1. Si_i point defect near the SiO2-on-Si3N4 interface, 1.8 Å into the amorphous SiO2 from interface 1, bonded to 1 N + 2 O + 1 Si at charge +2, bonded to 2 O + 2 Si at charge 0, Fermi level at the VBM of amorphous Si3N4, against Si: r2SCAN (remark: one site in one model; not checked against measurements) defect formation energy E_f for q = +1 1.20 eV